First-principles data

formula; space group; case; functional; result
Ni3Sn-type MoRh3; -; -; DFT (r2SCAN); "intraband plasma frequency Ωp 4.9 eV; ⟨v_F²⟩^(1/2) 0.39 ×10⁶ m/s; Allen–Dynes logarithmically averaged phonon energy 21 meV; Allen–Dynes root-mean-square phonon frequency ω2 22 meV; electron-phonon coupling constant λ times mean square phonon energy 230 meV²; energy below which phonons contribute 50% of the EPC constant λ 22 meV"
Rb2Pd3S4; Fmmm; at 300 K; DFT (r2SCAN); "κL ∥ a (within one 100 nm grain) 2.9 W/m·K; intragranular κ_lat along the b axis (grain size 100 nm) 2.6 W/m·K; grain-interior phonon thermal conductivity parallel to c at 100 nm grain size 0.33 W/m·K"
Cu3VTe3Se; R3m; T = 600 K; DFT (r2SCAN); "frequency ω at which the normalized cumulative κL reaches 50% 34 1/cm; frequency ω at which the normalized cumulative κL reaches 90% 65 1/cm"
ordered W0.25Mo0.75S2; P-6m2; T = 600 K; r2SCAN+rVV10; "median mean free path of heat-carrying phonons 100 nm; thermal-conductivity-weighted median phonon group velocity 3.4 km s⁻¹; median τ of heat-carrying phonons 21 ps"